DFT results

* bare monoclinic ZrO2(-111), surface Zr atom (bonded to 6 O and H; 1.1 Å below the adsorbate-free surface's top heavy atom) beside intact adsorbed SiH2(NEt2)2, coverage 0.75 per nm²: PBEsol ΔSCF on r²SCAN+rVV10 geometries (remark: its lab check passed, but had no case like this; its calibration, in a metal, may not carry over; less sure for a transition metal in a compound) EB(Zr 3d5/2) (adsorbate-free surface E_vac = 0, calibrated to one experimental line) 186.46 eV